unsupported 2-cation-layer HfO$_2$ (111) slab cleaved from the monoclinic P21/c phase, adsorbate density 4 H$_2$O/49 Å² on each face by r2SCAN+rVV10 (remark: not checked against measurements; sensitive to the arrangement of H; the k-mesh can miss a band edge) -> depth of the bulk conduction band minimum below the mean vacuum level of the two faces 1.85 eV
unsupported 6-cation-layer Hf$_{0.5}$Zr$_{0.5}$O$_2$ (010) slab cleaved from the monoclinic P21/c phase, ordering: alternating Hf/Zr planes, in-plane lattice: relaxed, areas: as cut, adsorbates: none by one-shot HSE06 on r2SCAN+rVV10 orbitals and geometries (remark: not checked against measurements; the k-mesh can miss a band edge) -> electron affinity E$_{ea}$ of the termination with the higher vacuum energy, using the bulk conduction band edge 3.44 eV, E$_{ea}$ relative to the bulk conduction-band edge (face with the lower vacuum energy) 3.41 eV
unsupported 6-cation-layer (001) slab cleaved from ferroelectric o-ZrO$_2$ (Pca21), polar axis ∥ c, O→N substitution on the (+) face and H⁺ added on the (−) face, 1 each per cell (27 Å²) by r2SCAN+rVV10 (remark: not checked against measurements; sensitive to the arrangement of H; the k-mesh can miss a band edge) -> EA (bulk band edge, positive polar face) 3.73 eV, electron affinity of the P− face measured from the bulk E$_C$ 2.39 eV